Computed values

With mBEEF, we obtain for a sheet of H2CoO2 (spins up-up-down) a mean density of states in a window of roughly ±0.4 eV centred on E$_{F}$ of 0.562 states/eV per atom, a spin polarization around the Fermi energy of -32.85 %, a highest spin magnetic moment among all atomic sites of 2.658 μ_B and an E − E(parallel-spin start) of 4.394 meV per Co atom.
Calculations on ZnIn$_{2}$GeO$_{6}$ [R3] (-0.8% uniaxial strain along [0001]) with r2SCAN yield an energy relative to the unstrained structure of 0.490 meV atom⁻¹ and a longitudinal stress in uniaxial tension (+) or compression (−) of -1.472 GPa.
Calculations on PbCuSeF [P4/nmm] with WC yield a hole conductivity effective mass (directional harmonic mean) of 0.979 m₀.
With Stillinger-Weber (force field), we obtain for Hg4STe3 [P-43m] (+1.5% biaxial strain in the (001) plane) a V/N of 31.7 Å^3/atom.
Calculations on U$_{2}$O$_{2}$Cl$_{5}$ [Cmmm] with MACE-MPA-0 (machine-learned potential) yield a V/N of 27.4 Å^3/atom.
With PBEsol+D3(BJ), we obtain for rhombohedral perovskite LaAlO$_{3}$ (+3.6% shear strain between [1-100] and [11-20]) an electron effective mass of 0.65 m₀.
With r2SCAN-L, we obtain for V$_{6}$Zn$_{2}$N [P4/mmm] (on the lattice of Ni6Zn2N) a mean density of states in a window of roughly ±0.2 eV centred on E$_{F}$ of 0.766 states/eV per atom.
With optB88-vdW, we obtain for CrPt$_{2}$In [P4/mmm] a net spin moment of 0.00 μB per atom.